Q: What does r²SCAN give for W on the Zr site (W_Zr) in YZr2Pt9 in P4/mmm, tetragonal (1 in every 4 substituted)?
A: The lattice constant a is 4.030 Å, the lattice constant c is 12.13 Å, the mean distance from the doped site to its 12 nearest neighbours is 2.794 Å and the change in volume per atom is -0.847 %.

Q: What does r²SCAN give for K2Pt in Fm-3m?
A: The lattice constant a is 7.547 Å.